## (112̄0) La₃AgSiS₇ surface (space group P6₃), half a plane of Ag₂Si₂S₂ termination above S, from the bulk band edges
DFT-HSE06 results
E_vac − E_VBM: 6.2 eV

## cubic perovskite SrSiO₃, O interstitial
r²SCAN with HSE06 band edges results
ZPL energy for hole capture by the -2 charge state: 3.93 eV
lattice relaxation energy for hole capture by the -2 charge state: 2.66 eV
average phonon energy for hole capture in charge state -2: 29 meV
lower-bound Huang-Rhys factor for capture of a hole by the defect with charge -2: 92.7
ΔEb (classical, nonradiative hole capture, q = -2): 0.15 eV
emission peak energy for radiative hole capture in charge state -2: 1.26 eV

## Heusler Fe₂VGa, Fe and V on each other's sites, charge: 0
DFT-r2SCAN results
swap energy ΔE_swap for two nearby atoms: 0.73 eV

## (111) thiospinel CuIr₂S₄ surface, half a plane of Ir termination above Cu
DFT-r2SCAN results
E_surf: 1.1 J/m^2

## Sr5Ge2N6 (space group C2/c), N vacancy, site 8f at 0.22 0.07 0.44, in equilibrium with the phases into which the crystal would decompose
r²SCAN with HSE06 band edges results
ΔHf (EF = E_VBM + Eg/2): 0.33 eV

## CaSnF₆ (space group Fm3̄m), Sn-site Sb
r²SCAN with HSE06 band edges results
unpaired electron number in the q = +1 state: 0.00
unpaired electron number in the q = 0 state: 1
unpaired electron number in the q = -1 state: 0.00

## (0001) ScSiTe₃ surface (space group P3̄1m), 3 Te termination above Si
r²SCAN+rVV10 results
cleavage energy per unit area: 17.4 meV Å⁻²
average surface stress (fxx + fyy)/2 (positive in tension): 0.0 N/m

## MgTi₂O₂(PO₄)₂ (space group P2₁/c), Mg-site Er
r²SCAN with HSE06 band edges results
remark: further charges may be stable
spectral width of the emission at T = 300 K (h⁺ capture, initial q = 0): 0.73 eV

## bixbyite In₂O₃, In-site Be, site 24d at 0.28 0 0.25, in the growth that favours it most
r²SCAN with HSE06 band edges results
ΔHf (EF = E_VBM + Eg/2): 3.40 eV

## FeNi7 (space group Fm-3m), (110) surface, ending in half a plane of Ni over FeNi3
DFT-r2SCAN results
work function: 4.5 eV

## GdScO3 (space group Pnma)
DFT-r2SCAN results
total magnetic moment per atom: 0.0 Bohr magnetons per atom

## (110) Ca₃Ni₄In₄ surface (space group I4̄3m), half a plane of Ca termination above In
DFT-r2SCAN results
work function: 2.9 eV

## Ti2Rh2SbAs (space group Pm), Sb vacancy, site 1b at 0.37 0.5 0.62
r²SCAN with HSE06 band edges results
remark: further charges may be stable
ZPL energy for hole capture by the -1 charge state: 0.86 eV
lattice relaxation energy for hole capture by the -1 charge state: 0.10 eV
emission peak energy for radiative hole capture in charge state -1: 0.76 eV
spectral width of the emission at T = 300 K (h⁺ capture, initial q = -1): 0.17 eV

## Sr₂GaNbO₆ (space group I4/m), O-site N, site 4e at 0 0 0.25
DD-RSH-CAM results
remark: further charges may be stable
(3+/2+) thermodynamic transition level above the valence band edge: 1.46 eV
(3+/2+) thermodynamic transition level below the conduction band edge: 4.67 eV
(2+/1−) thermodynamic transition level above the valence band edge: 2.45 eV
(2+/1−) thermodynamic transition level below the conduction band edge: 3.67 eV

## MgP₂O₆ (space group C2/c), O interstitial
DD-RSH-CAM results
(2+/1+) thermodynamic transition level above the valence band edge: 1.14 eV
(2+/1+) thermodynamic transition level below the conduction band edge: 9.55 eV
(1+/0) thermodynamic transition level above the valence band edge: 3.54 eV
(1+/0) thermodynamic transition level below the conduction band edge: 7.15 eV
(0/2−) thermodynamic transition level above the valence band edge: 5.15 eV
(0/2−) thermodynamic transition level below the conduction band edge: 5.54 eV

## (101̄0) PuNi₅ surface (space group P6/mmm), PuNi termination above Ni
DFT-r2SCAN results
work function: 3.4 eV

## Ca3InN3 (space group Cmcm), (111) surface, ending in Ca over CaN, from the bulk band edges
DFT-HSE06 results
electron affinity: 2.2 eV

## (010) (H₃O)₂ZrF₆ surface (space group C2/c), 2 H termination above 2 F, from the bulk band edges
DFT-HSE06 results
E_vac − E_VBM: 10.4 eV

## Sr₇GeN₆ (space group Pbcn), N interstitial
DFT-HSE06 results
remark: further charges may be stable
(3+/1+) thermodynamic transition level above the valence band edge: 0.13 eV
(3+/1+) thermodynamic transition level below the conduction band edge: 2.02 eV
(1+/0) thermodynamic transition level above the valence band edge: 1.35 eV
(1+/0) thermodynamic transition level below the conduction band edge: 0.80 eV

## SrYAuSe₃ (space group Pnma), Se vacancy, site 4c at 0.24 0.25 0.34, in the growth that favours it most
r²SCAN+rVV10 with HSE06 band edges results
remark: further charges may be stable
ΔHf (EF = E_VBM + Eg/2): 1.32 eV

## ordered Hf₀.₅Zr₀.₅O₂ (space group Pc), Ta–vacancy defect pair (Ta_Hf–V_O), an ordered alloy
DFT-HSE06 results
remark: some electrons of Ta_Hf–v_O(-5) may be the host's own; Ta_Hf–v_O(-5) may not be converged; some electrons of Ta_Hf(-3) may be the host's own
binding energy ((Ta_Hf–V_O)′′′′′ formed from Ta_Hf′′′ + V_O′′, energy cost of separating the pair): 0.59 eV

## KBiS2 (space group R-3m), interstitial H
r²SCAN+rVV10 with HSE06 band edges results
(1+/1−) thermodynamic transition level above the valence band edge: 1.89 eV
(1+/1−) thermodynamic transition level below the conduction band edge: 0.25 eV

## La₃CuSiSe₇ (space group P6₃), La-site Zr
DFT-HSE06 results
(1+/0) thermodynamic transition level above the valence band edge: 1.62 eV
(1+/0) thermodynamic transition level below the conduction band edge: 0.65 eV

## BiCoO(AsO₄) (space group P1̄), (010) slab, half a plane of O termination above Co, from the bulk band edges
r²SCAN+U results
E_vac − E_VBM: 6.8 eV